DFT results

Compound & System & Functional & Remark & Transition level below conduction band (+1/-1) [eV] \\
\hline
F on O's site in amorphous InGaZnO4 (cooled at 3 K/ps) & at an O site originally bonded to Zn at 1.97 Å, In at 2.10 Å, In at 2.27 Å, In at 2.45 Å & HSE06 (relaxed in HSE06) & a learned potential made the glass; not checked against measurements; one site in one model; includes a lasting rearrangement of the glass & -0.47 \\